r2SCAN run on (001) SrN surface (space group C2/m, monoclinic), 13.3 Å thick finished: mean nearest-neighbour (NN) spacing = 2.192 Å, slab thickness between the outermost nuclei = 11.77 Å, shortest interatomic distance = 1.213 Å
r2SCAN run on (010) PtIr₅Sc₆ surface (space group Cmmm, orthorhombic), 19.9 Å thick finished: mean nearest-neighbour (NN) spacing = 2.753 Å, slab thickness between the outermost nuclei = 18.08 Å, shortest interatomic distance = 2.647 Å
r2SCAN run on (110) PtRu surface (space group P4/mmm, tetragonal), 11.4 Å thick finished: mean nearest-neighbour (NN) spacing = 2.655 Å, slab thickness between the outermost nuclei = 9.525 Å, shortest interatomic distance = 2.597 Å
r2SCAN run on Mg2Ni3As (space group P63/mmc), (10-10) surface, 12.9 Å film finished: mean nearest-neighbour (NN) spacing = 2.462 Å, slab thickness between the outermost nuclei = 11.59 Å, shortest interatomic distance = 2.256 Å